Simulation summary

Nb4W2C5Si in P3m1 by PET-OMat-S (machine-learned potential) → VRH shear modulus G 123.5 GPa, Young's modulus (Voigt–Reuss–Hill average) 321.0 GPa, elastic constant C11 420.1 GPa, elastic constant C12 183.6 GPa, elastic constant C13 165.0 GPa, elastic constant C33 543.9 GPa
Gd2Cu2GeSn in P-6m2 by SevenNet-l3i5 (machine-learned potential) → VRH shear modulus G 33.38 GPa, Young's modulus (Voigt–Reuss–Hill average) 87.27 GPa, elastic constant C11 150.7 GPa, elastic constant C12 75.31 GPa, elastic constant C13 58.42 GPa, elastic constant C33 68.63 GPa
ScK2SbTe4 in P2/m by SevenNet-0+D3(BJ) (machine-learned potential) → VRH shear modulus G 12.41 GPa, Young's modulus (Voigt–Reuss–Hill average) 32.81 GPa, Poisson's ratio (Voigt–Reuss–Hill average) 0.322, polycrystalline longitudinal sound velocity 3.155 km/s, polycrystalline transverse sound velocity 1.617 km/s, elastic-constant Debye temperature TD 168.1 K
PtZnIn in F-43m by PET-OMAD-S (machine-learned potential) → VRH shear modulus G 17.92 GPa, Young's modulus (Voigt–Reuss–Hill average) 50.81 GPa, elastic constant C11 126.7 GPa, elastic constant C12 90.27 GPa, elastic constant C44 17.73 GPa, Poisson's ratio (Voigt–Reuss–Hill average) 0.417
Li-Mg-Bi compound LiMgBi in R-3m by PET-OMat-S (machine-learned potential) → VRH shear modulus G 17.73 GPa, Young's modulus (Voigt–Reuss–Hill average) 43.86 GPa, Poisson's ratio (Voigt–Reuss–Hill average) 0.237, polycrystalline longitudinal sound velocity 3.209 km/s, polycrystalline transverse sound velocity 1.884 km/s, elastic-constant Debye temperature TD 208.2 K
Co-Pt-Ni compound Co3Pt3Ni2 in Fmmm by EAM (force field) → VRH shear modulus G 57.21 GPa, Young's modulus (Voigt–Reuss–Hill average) 157.2 GPa, max. Γ phonon freq. (computed cell) 263.4 cm-1, Poisson's ratio (Voigt–Reuss–Hill average) 0.374, polycrystalline longitudinal sound velocity 4.361 km/s, polycrystalline transverse sound velocity 1.957 km/s
TiW4 in R-3m by EAM (force field) → VRH shear modulus G 126.6 GPa, Young's modulus (Voigt–Reuss–Hill average) 322.9 GPa, elastic constant C11 422.0 GPa, elastic constant C12 159.8 GPa, elastic constant C13 143.6 GPa, elastic constant C33 417.2 GPa
In4AlAs5 in I-4m2 by PET-OMAD-S (machine-learned potential) → VRH shear modulus G 25.93 GPa, Young's modulus (Voigt–Reuss–Hill average) 67.21 GPa, elastic constant C11 96.05 GPa, elastic constant C12 24.95 GPa, elastic constant C13 44.08 GPa, elastic constant C33 76.24 GPa
sodium silver indium sulfide NaAgIn2S4 in I-4 by MACE-MPA-0+D3(BJ) (machine-learned potential) → VRH shear modulus G 10.92 GPa, Young's modulus (Voigt–Reuss–Hill average) 30.30 GPa, elastic constant C11 62.86 GPa, elastic constant C12 44.11 GPa, elastic constant C13 41.91 GPa, elastic constant C33 41.98 GPa
potassium lead thallium bromide KPbTlBr6 in P312 by SevenNet-l3i5+D3(BJ) (machine-learned potential) → VRH shear modulus G 4.56 GPa, Young's modulus (Voigt–Reuss–Hill average) 12.55 GPa, elastic constant C11 26.87 GPa, elastic constant C12 17.28 GPa, elastic constant C13 12.01 GPa, elastic constant C33 18.99 GPa
Al3GaSbAs3 in P3m1 by PET-OMat-S+D3(BJ) (machine-learned potential) → VRH shear modulus G 33.52 GPa, Young's modulus (Voigt–Reuss–Hill average) 85.76 GPa, elastic constant C11 110.7 GPa, elastic constant C12 44.33 GPa, elastic constant C13 34.81 GPa, elastic constant C33 134.4 GPa
Li5NI2 in Immm by PET-OMAD-S (machine-learned potential) → VRH shear modulus G 13.69 GPa, Young's modulus (Voigt–Reuss–Hill average) 34.63 GPa, Poisson's ratio (Voigt–Reuss–Hill average) 0.265, polycrystalline longitudinal sound velocity 3.665 km/s, polycrystalline transverse sound velocity 2.073 km/s, elastic-constant Debye temperature TD 254.1 K
Bi3AsTe6 in R3m by MACE-MPA-0+D3(BJ) (machine-learned potential) → VRH shear modulus G 18.93 GPa, Young's modulus (Voigt–Reuss–Hill average) 49.37 GPa, elastic constant C11 72.59 GPa, elastic constant C12 24.79 GPa, elastic constant C13 32.84 GPa, elastic constant C33 53.54 GPa
Ti-Cu-Sn compound Ti2CuSn in P4/mmm by SevenNet-l3i5 (machine-learned potential) → VRH shear modulus G 44.40 GPa, Young's modulus (Voigt–Reuss–Hill average) 117.8 GPa, elastic constant C11 139.1 GPa, elastic constant C12 86.17 GPa, elastic constant C13 102.4 GPa, elastic constant C33 174.2 GPa
lead strontium sulfide PbSr3S4 in P4/mmm by SevenNet-l3i5 (machine-learned potential) → VRH shear modulus G 26.50 GPa, Young's modulus (Voigt–Reuss–Hill average) 67.53 GPa, elastic constant C11 84.06 GPa, elastic constant C12 43.47 GPa, elastic constant C13 22.53 GPa, elastic constant C33 103.5 GPa
magnesium nickel antimonide MgNi4Sb in F-43m by PET-OMat-S (machine-learned potential) → VRH shear modulus G 45.78 GPa, Young's modulus (Voigt–Reuss–Hill average) 122.6 GPa, elastic constant C11 173.2 GPa, elastic constant C12 103.6 GPa, elastic constant C44 54.98 GPa, Poisson's ratio (Voigt–Reuss–Hill average) 0.339